We ran PBEsol+SOC on the (100) surface of NpPd2Ge2 [I4/mmm] (4.1 Å film) and found that its E$_{surf}$ is 1.4 J/m2.

When the SrIn$_2$SnO$_6$(11-20) surface [R-3] (5.5 Å film) is calculated with HSE06, the E$_{surf}$ is 0.9 J/m2.